First-principles data

Within r2SCAN+rVV10, the reaction SnH4(g) → SnH3* + H* (dissociative adsorption) at neighbouring atoms of two dimers in one row (bare Si and bare Si) on otherwise H-covered Si(001)-2×1 (2.36 nm² cell) (remark: not checked against measurements) is found to have an energy of adsorption before reaction, with negative values for bound states of -0.44 eV and an energy of the product relative to the separated reactants of -2.79 eV.

The reaction Mo(CO)6 → Mo(CO)5* + CO at a full inhibitor layer of 1,2,4-triazole (bound by triazole + NH2* → C2H2N3* + NH3; 3.4 per nm²) on amorphous Si3N4 with surface densities of 4.3 NH2 and 4.3 NH per nm² (1.16 nm² cell, gas at 10 Pa) was studied in transition-state theory on optB88-vdW//r2SCAN+rVV10 (remark: not checked against measurements; its edge-sharing tetrahedra may be unusually reactive; one patch of a glass that a learned potential made; the slab has a lower form; with estimated vibrations), where its log10 of the net turnover frequency in s⁻¹ at 150 °C, neglecting competing reactions equals -12.3, its log10 of the net turnover frequency in s⁻¹ at 250 °C, neglecting competing reactions equals -10.1 and its log10 of the net turnover frequency in s⁻¹ at 350 °C, neglecting competing reactions equals -8.5.

ion-pair production in the gas phase (e + GeH2(AsH3) → GeH(AsH3)⁺ + H⁻ + e) was studied in CCSD(T)//ωB97X-D3(BJ) (remark: not checked against measurements), where its thermochemical reaction threshold ΔE(0 K) equals 8.97 eV.

Within DFT (PBEsol), Mg solute at the Σ3 (112)[1-10] STGB in fcc Al (one solute atom per 0.78 nm²) (remark: the same calculation in r2SCAN missed its lab check) is found to have a segregation energy at the most stable site, relative to a substitutional site in bulk Al (negative = favorable segregation) of -0.21 eV.

Within r2SCAN meta-GGA, a Ga atom (bonded to 4 O at 1.80 to 1.89 Å) in amorphous In-Ga-Zn oxide (In:Ga:Zn = 1:1:2) (defect-free, quenched sample 3) (remark: such values missed their lab check; a learned potential made the glass) is found to have a C_Q (e²qQ/h) of ⁷¹Ga of 16.2 MHz and a quadrupolar asymmetry parameter ηQ of 0.71.

A C atom (bonded to 2 C and Si) of intact adsorbed SiPh(OMe)3 on hydroxylated monoclinic HfO2(-111), with 2.3 terminal OH and 2.3 bridging OH per nm² (coverage 0.76 per nm²) was studied in PBEsol ΔSCF on r2SCAN+rVV10 geometries (remark: its lab check passed, but had no case like this), where its C 1s BE (vs. E_vac of the adsorbate-free surface, one-point calibration to experiment) equals 288.89 eV.

Within optB86b-vdW, parallel bilayer MoS2 on the sliding pathway with initial state AbA BcB and final state AbA CaC (under a vertical pressure of 1 GPa, sites lettered from the bottom, anions in capitals) (remark: the same calculation in r2SCAN+rVV10 missed its lab check; sensitive to the choice of valence shells) is found to have a shear domain wall thickness in the FK model of 3.33 nm.

Within r2SCAN meta-GGA, a Ga atom (bonded to 5 O; 3.70 Å from the defect) at an O vacancy holding one H (charge +1; as H on metal; the missing O was bonded to 1 In and 3 Zn; nearest metals Zn at 2.0 Å, Zn at 2.1 Å, Zn at 2.4 Å, In at 2.5 Å and In at 3.0 Å) in In-Ga-Zn oxide (amorphous, 3:1:1 metal atomic ratio) (remark: not checked against measurements; a learned potential made the glass; without the cell's charged background, about 0.2 eV higher per unit of positive charge; with the core hole its sign may differ) is found to have an initial-state ΔBE(Ga 1s) vs. the Ga mean in the defect-free film of -0.18 eV and a defect-induced initial-state shift in the Ga 1s binding energy of the same atom of 0.06 eV.

Within ωB97X-D3(BJ), gaseous Zr(SiH3)(OMe)3⁺ (doublet, cation of: trimethoxo(silyl)zirconium) is found to have a zero-point vibrational energy (ZPVE) of 4.051 eV.

gallium- and phosphorus-doped TiO2 anatase (1 Ga and 1 P in place of titanium in 16 formula units) (lowest arrangement found, stress-free, space group P1, the ideal anatase cell's axes a ≤ b) was studied in DFT (PBEsol) (remark: not checked against measurements), where its lattice parameter a equals 3.724 Å, its b-axis lattice constant equals 3.800 Å, its unit-cell edge length c equals 9.656 Å, its volume per f.u. equals 34.15 Å³ and its maximum lattice angle deviation from 90° equals 0.2 deg.

Y-doped m-HfO2 (P21/c), 6.25 cat% Y, with 1.56% compensating O vacancies (clamped to the polar phase's (001) plane at 0% biaxial strain, in its own lowest orientation, one quasi-random Hf30Y2O63 cell) was studied in r2SCAN+rVV10, where its monoclinic angle β equals 98.6 deg, its average volume per cation equals 34.36 Å³ and its σin-plane, mean (+ tensile, − compressive) equals -0.9 GPa.

Within transition-state theory with Eckart tunneling on r2SCAN-D4//ωB97X-D3(BJ), the gas-phase ligand exchange MoO2Br2 + SiH(CH3)3 → MoH(O)2Br + SiBr(CH3)3 (remark: not checked against measurements) is found to have a log10(k∞/cm³ molecule⁻¹ s⁻¹) at 100 °C of -26.6, a log10(k∞/cm³ molecule⁻¹ s⁻¹) at 200 °C of -24.2, a log10(k∞/cm³ molecule⁻¹ s⁻¹) at 300 °C of -22.6 and a log10(k∞/cm³ molecule⁻¹ s⁻¹) at 400 °C of -21.4.